Calculated properties

crystal & space group & system & theory & remark & result \\
\hline
gas-phase dissociative ionization e⁻ + As(NEtMe)2(OH) → As(NEtMe)(OH) + NEtMe⁺ (rearranged) + 2 e⁻ & - & - & r²SCAN-D4//ωB97X-D3(BJ) & not checked against measurements & thermochemical reaction threshold ΔE(0 K) 7.66 eV \\
fluorinated monoclinic ZrO2(-111), with 18.0 F per nm² & - & reaction Zr* + 4 F* + 4 CH3SH(g) → Zr vacancy + Zr(SCH3)4(g) + 4 HF(g) at a top Zr atom (originally bonded to 6 F; already out on the surface, 6.4 Å from its lattice site), in a rebuilt form of the surface, 1.33 nm² cell & RPBE//r²SCAN+rVV10 & r2SCAN+rVV10 missed its lab check on which materials etch; the surface has many rebuilt forms, and lower ones may exist; the surface is metastable, as it has a lower form & overall energy of reaction per atom etched 4.91 eV \\
a-In–Ga–Zn–O with cation ratio In:Ga:Zn = 3:1:1 & - & In atom (bonded to 6 O; 2.60 Å from the defect) at interstitial H (charge -1; as a hydroxyl; nearest metals Ga at 2.4 Å, Zn at 2.5 Å, In at 2.6 Å, In at 2.8 Å and In at 2.9 Å) & r²SCAN & such values missed their lab check, which had only other elements; a learned potential made the glass; it may ionize in a larger cell; metals trap two of the electrons, and in HSE06 such forms are almost never as stable as charge +1; includes a lasting rearrangement of the glass & QCC C_Q for In-115 -246 MHz; electric-field-gradient (EFG) asymmetry η 0.84 \\
Rh atom dissolved interstitially in amorphous GeS2 & - & q = 0, mean over supercells & DD-PBE0 on r²SCAN geometries & not checked against measurements; a learned potential made the glass; the guest binds to a flaw of the glass in some cells; a lower path may be missing; the glass settles at the lowest site, which raises the barrier & barrier to diffuse 10 Å from its lowest-energy site 2.08 eV \\
surface reaction SiCl2N(CH3)2_ads → N(CH3)2_ads + SiCl2_ads at the Co/Si-terminated (110) surface of CoSi2 & - & - & optB88-vdW//rev-vdW-DF2 & the same calculation in rev-vdW-DF2 missed its lab check & activation energy (E_a) relative to the adsorbed reactant state 0.66 eV \\
Si–Ge bond oxidation reaction between SiH(OH)2-GeH3 (cluster representation of SiGe) and the aqueous H2O2/HF system & - & +3 explicit H2O, [preassociated etchant] = 1 M, stepwise oxidation & ωB97M-V/SMD//B3LYP-D4 & this method missed its lab check & Gibbs free energy of the product complex relative to the separated reactants at 25 °C -467.2 kJ/mol \\
palladium monosilicide & Pnma, no. 62 & MnP structure with b < a < c, sheared on the (001) plane in the [010] direction, remaining stresses relaxed to zero & GGA-PBEsol & the structure may change to another form before the highest stress; past the first instability in r2SCAN & τ_true at shear strain γ = 31.5% 7.03 GPa \\
a-Ga-Zn-O (cation ratio Ga:Zn = 1:2) & - & O atom (neighbours Ga at 1.87 Å (which has 4 O), Zn at 1.96 Å (4 O), Zn at 2.03 Å (4 O), Zn at 2.12 Å (4 O); 2.69 Å from the defect) at an O vacancy (charge +2; the missing O was bonded to 1 Ga and 2 Zn; nearest metals Zn at 2.3 Å, Zn at 2.6 Å, Ga at 2.9 Å, Zn at 3.1 Å and Zn at 3.1 Å) & r²SCAN & such values missed their lab check; a learned potential made the glass & ¹⁷O quadrupole coupling constant (C_Q) 2.66 MHz; electric-field-gradient (EFG) asymmetry η 0.81 \\
aqueous Si-O bond rupture in the Si(OSiH3)2(NH2)-OSiH3 cluster model of Si oxynitride with H3PO4 as the etching species & - & microsolvated by 3 additional waters, etchant at 1 mol L⁻¹, second alternative to the lowest-energy path found, associative mechanism & ωB97M-V/SMD//B3LYP-D4 & this method missed its lab check & overall free-energy barrier ΔG‡ (25 °C, largest climb from the reactants or any earlier minimum) 58.0 kJ/mol \\
decomposition of adsorbed Mo(C6H6)(CO) to adsorbed Mo(CO) and adsorbed C6H6 on the Mo(110) surface & - & - & harmonic transition-state theory on optB88-vdW//rev-vdW-DF2 & the same calculation in rev-vdW-DF2 missed its lab check on barriers; an adsorbate's ring lies on the surface, and has nearly left its metal; close to its periodic image, so may depend on the cell's size & base-10 logarithm of the forward reaction rate constant in s⁻¹ at 200 °C 5.9; base-10 logarithm of the forward reaction rate constant in s⁻¹ at 300 °C 7.2; base-10 logarithm of the forward reaction rate constant in s⁻¹ at 400 °C 8.1 \\
gaseous NiPr2 & - & name: diisopropylaminyl radical & binary-encounter-Bethe (BEB) theory on G0W0 levels//ωB97X-D3(BJ) & not checked against measurements & 10 eV total electron ionisation (EI) cross-section 0.0810 Å²; 12 eV total electron ionisation (EI) cross-section 0.454 Å²; 15 eV total electron ionisation (EI) cross-section 2.16 Å²; 20 eV total electron ionisation (EI) cross-section 6.59 Å²; 30 eV total electron ionisation (EI) cross-section 13.2 Å²; 50 eV total electron ionisation (EI) cross-section 18.6 Å² \\
amorphous In-Zn oxide (In:Zn = 5:1) & - & O atom (neighbours In at 2.14 Å (which has 6 O), In at 2.21 Å (5 O), In at 2.27 Å (5 O), In at 2.36 Å (5 O); 1.92 Å from the defect) at an O vacancy (charge +2; the missing O was bonded to 2 In and 1 Zn; nearest metals In at 1.9 Å, Zn at 2.0 Å, In at 2.2 Å, In at 3.0 Å and In at 3.2 Å), 1 eV broadening, energy scale calibrated to ZnO's measured peak & r²SCAN with a full core hole & such values missed their lab check; a learned potential made the glass; the structure isn't a minimum in HSE06 & oxygen K-edge photoabsorption onset (defined by σ reaching 0.25 Mb) 531.47 eV; center of mass of the O K-edge XAS spectrum between 528 and 548 eV 537.85 eV; location of the 1st of 2 maxima in the O K-edge absorption cross-section 533.1 eV; O K-edge absorption peak energy (2nd of 2 peaks) 539.0 eV \\
gallium nitride & - & fluorine–indium defect pair (F_i–In_Ga), most stable geometry for each charge state & HSE & not checked against measurements & lowest principal value of the force dipole tensor at defect charge q = -1, Fermi level at the top of the valence band (positive when it dilates the crystal) 17.6 eV; middle principal elastic dipole moment at charge -1, Fermi level at VBM (sign convention: positive expands the crystal) 18.6 eV; largest principal elastic dipole component, q = -1, Fermi level referenced to and set at the VBM (positive sign for lattice dilation) 19.5 eV \\
a shorted capacitor of wurtzite Zn0.67Mg0.33O (0001) between Rh-ended RhAl(001) electrodes & - & 8 cation planes thick, ordered alloy with zigzag chains of the rarer cation, CsCl-type RhAl strained to fit the film, abrupt single-domain model & r²SCAN+rVV10 & not checked against measurements; the electrode is strained by up to 5.8% & P_z(mid-film structure) − P_z(layered hexagonal) at zero field 83.3 μC/cm2; D at the film center 83.7 μC/cm2; through-thickness strain in the middle of the film relative to bulk strained to the same in-plane lattice 0.1 % \\
hydroxylated α-Al2O3(0001) slab bearing 15.3 bridging OH per square nanometer of surface & - & band of the antisymmetric deformation of CH3 bonded to O (mixed with the umbrella of CH3 bonded to O; 4 modes per cell) at the reacting site after the step O-H* + SiPh(OMe)3 → O-SiPh(OMe)2* + MeOH, supercell cross-section 1.4 nm² & GGA-PBEsol & not checked against measurements; the product may have lower forms & per-cell infrared absorption intensity for light polarized normal to the surface 3.1 km/mol \\
paratellurite (TeO2) & - & Au substitutional on Te & r²SCAN & the spin is unsure & number of unpaired electrons (q = +1) 0.0; number of unpaired electrons (q = -1) 0.0; number of unpaired electrons (q = -2) 1; number of unpaired electrons (q = -3) 0.0; number of unpaired electrons (q = -5) 0.0; local magnetic moment on the Au atom in charge state -2, within its PAW sphere 0.49 Bohr magnetons \\
fluorinated wurtzite ZnO(10-10), with 11.9 F per nm² & - & surface O atom (bonded to O and 2 Zn; 2.2 Å below the adsorbate-free surface's top heavy atom; one of 2 alike) beside reacted F2 (split into 2 × F (on Zn)), coverage 0.75 per nm² & r²SCAN on r²SCAN+rVV10 geometries & the surface is metastable, as it has a lower form; other products may be lower; less sure, as electrons probably drifted into a level that the hole pulls down & Bader charge on O in the core-hole state, including the charge of the hole -0.41 e \\
Ti-site Hf in amorphous Ti38B25N37 & - & mean across local environments, one per site & PBEsol on r²SCAN geometries & not checked against measurements; a learned potential made the glass; sites were chosen for an easy hop of the host's atom & E_b(solute–V_Ti), neighbouring pair, positive for attraction 0.35 eV; activation barrier for a jump into an adjacent vacant Ti site 1.11 eV; ΔE_a vs Ti self-diffusion, vacancy hop (barrier difference − binding) -0.49 eV \\
NH3 adsorbed on Ir(111) precovered with 1.9 (Cp) per nm² & - & 1.61 nm² cell & rev-vdW-DF2 & this method missed its lab check on clean surfaces; the layer has a lower arrangement that the search missed; the clean surface's cell may differ in width & weakening of adsorption relative to the clean surface (positive if weaker) 0.34 eV \\
hafnium oxide & Pca21, no. 29 & tantalum–silicon defect pair (TaHf–SiHf), charge -2, spin 1/2, about C1 symmetry, nucleus: Ta with 7 O at 1.99 to 2.34 Å, part of the defect and with the most spin & PBEsol on HSE06 geometries & transition-metal guests' couplings missed their lab check; the electron may be partly the host's own; the orbital term is left out, and may be large; the isotropic part lacks core polarization & anisotropic hf constant b(¹⁸¹Ta) (defined by A∥ = a + 2b) -68.0 MHz \\
cubic boron nitride & - & vanadium-for-boron substitution, charge 0, spin 1, about Td symmetry, nucleus: N with 3 B at 1.52 Å and 1 V at 1.83 Å, 1.83 Å from the atom with the most spin, mean of 4 alike & PBEsol on HSE06 geometries & - & ¹⁴N isotropic hyperfine coupling constant -3.28 MHz; axial part b of the ¹⁴N hyperfine interaction (A∥ = a_iso + 2b) -0.31 MHz; ¹⁴N nuclear quadrupole coupling constant -1.96 MHz; spin-up minus spin-down electron count in the atom's Voronoi cell 0.024 electrons \\
Al3 Ni2 & P-3m1, no. 164 & F at a vacancy of Ni near Ni on Al's site, replacing one 1a Al atom & r²SCAN + defect scattering theory & not checked against measurements & average residual resistivity per at.% over crystal directions, dilute limit 39.0 μΩ cm per at.%; a-axis residual resistivity per atomic percent in the dilute limit 32.9 μΩ cm per at.%; dilute-limit defect resistivity per at.% for current along c 51.2 μΩ cm per at.% \\
cleavage of SiH2Cl2* into SiH2Cl* + Cl* on a Mo3Si(110) slab terminated by Si and pre-covered by 3.0 CO per nm² & - & cell cross-section 1.35 nm^2 & optB88-vdW//rev-vdW-DF2 & the same calculation in rev-vdW-DF2 missed its lab check on clean surfaces' barriers & E_a,rev (from separately adsorbed products) 0.44 eV; transition-state energy referenced to the vapour-phase reactant -1.00 eV; TS energy shift, covered minus clean surface, gas-referenced 0.11 eV \\
substrate-free ZrO2 film with a thickness of 6 cation layers, cut parallel to the (100) plane of the polar Pca21 crystal & - & polarization axis c, 1×2 in-plane supercell, no surface passivation, 2 Zr replaced by Ga plus 1 O vacancy per 51 Å², substitution one cation layer below the outermost & r²SCAN+rVV10 & not checked against measurements; includes the doped film's leaving its phase & E_sol(Ga) per Ga, β-Ga2O3 absorbed, monoclinic ZrO2 expelled 0.451 eV per Ga; vacuum-level step change ΔΔE_vac (doped minus undoped, dopant side minus opposite side) -0.01 eV \\